1. CdTi2S4 (space group Fd-3m): r²SCAN maximum local magnetic moment 0.79 Bohr magnetons, volume magnetization μ0M 0.16 T, abs((N_↑ − N_↓)/(N_↑ + N_↓)) at EF 100 %, E(lowest non-FM order) − E(FM) 20 meV per magnetic atom
2. NiFeS15 (space group P1): PBE maximum local magnetic moment 0.98 Bohr magnetons, volume magnetization μ0M 0.04 T, E(lowest non-FM order) − E(FM) 0.0 meV per magnetic atom
3. SrCaCr2O4 (space group P4/mmm): r2SCAN+rVV10 maximum local magnetic moment 2.64 Bohr magnetons, volume magnetization μ0M 0.00 T, E(lowest non-FM order) − E(FM) -422 meV per magnetic atom
4. Ta3Co4Si2 (space group Cm): r²SCAN maximum local magnetic moment 0.30 Bohr magnetons, volume magnetization μ0M 0.00 T, abs((N_↑ − N_↓)/(N_↑ + N_↓)) at EF 0.0 %, E(lowest non-FM order) − E(FM) -1 meV per magnetic atom